formula & symmetry & method & wavenumber of the most intense infrared absorption band [cm-1] & band strength A of the most intense infrared absorption [km/mol per formula unit] & total integrated infrared absorption intensity per unit volume [km/mol per Å³] & relative contribution of the strongest band to the total infrared intensity [%] & frequency of the highest optical mode at q = 0 neglecting LO–TO splitting [cm-1] \\
\hline
CuMg3O4 & I4/mcm & r2SCAN+U & 374 & 2180 & 63.69 & 46 & 559 \\